Q: What does HSE06+D3(BJ) give for ScAlSb2 in P63mc?
A: The calculated direct gap Eg,dir is 1.202 eV.

Q: What does DFT (PBEsol) give for monoclinic Y6As2SbBi3 in C2/m (under 2 GPa pressure)?
A: The density of states within about 0.4 eV of the Fermi energy is 0.188 states/eV per atom.

Q: What does DFT (PBEsol) give for InAl7N2Sb6 in Pmm2?
A: The V/N is 23 A^3/atom.

Task: estimate the r2SCAN+D3(BJ) result for TaSn2Pt2Se10 in P-3m1 (+1.6% uniaxial strain along [1-100], other dimensions held).
Answer: avg. NN distance rNN 2.608 angstrom, min. Sn–1NN distance 2.686 angstrom and maximum distance from Sn to its first-shell neighbors 2.705 angstrom

Q: What does HSE06 hybrid DFT give for trigonal Ga4N2AsSb in P3m1?
A: The calculated Eg is 0.0 eV.

Task: estimate the PET-OMAD-S (machine-learned potential) result for orthorhombic Pt3Cu3Rh2 in C222.
Answer: formation energy 0.0 eV per atom

Q: What does HSE06 hybrid DFT give for Ti2GaAl3 in R-3m?
A: The V/N is 16 A^3/atom.

Q: What does DFT (PBEsol) give for Cd7Cu in Fmmm?
A: The calculated Eg is 0.0 eV.

Q: What does MACE-MPA-0+D3(BJ) (machine-learned potential) give for rhombohedral ZnHg3CdTe5 in R3m?
A: The formation energy is -0.2 eV per atom.

Task: estimate the DFT (PBEsol) result for orthorhombic NiSi2P3 in Imm2 (+3% [001] uniaxial strain).
Answer: calculated Eg 0.0 eV

Task: estimate the PET-MAD-S 1.6 (machine-learned potential) result for In4GaP4Sb in R3m.
Answer: minimum optical phonon frequency ω_min at the Γ point (imaginary modes negative) 31.44 cm-1

Task: estimate the rVV10 result for Pt2VS6 in C2/m.
Answer: V/N 20 A^3/atom